Simulation summary

HSE06 on r2SCAN geometries run on low-density amorphous InGaZnO4 (4.75 g/cm³), O atom (bonded to 3 In and 1 Zn; 3.38 Å from the defect) at an O vacancy holding one H (charge -1; as H on metal; the missing O was bonded to 1 In, 1 Ga and 1 Zn; nearest metals In at 1.7 Å, Zn at 1.8 Å, Ga at 2.3 Å, In at 3.7 Å and In at 4.2 Å) (remark: such values missed their lab check; a learned potential made the glass; metals trap two of the electrons, and in HSE06 such forms are almost never as stable as charge +1) finished: ¹⁷O C_Q = 2.52 MHz
HISS run on low quartz (silica), vacancy–P defect pair (V_O–P_Si), M_tot = 0 μ_B at q = +3, M_tot = 1 μ_B at q = +2, metastable state at q = +3 (remark: the pair isn't bound at some charges; an unsure charge correction) finished: mass-weighted structural difference ΔQ = (Σ mi ΔR_i²)^½ between charge states +3 and +2 = 4.31 amu^½ Å, peak atomic displacement for the +3/+2 charge-state pair = 0.57 angstrom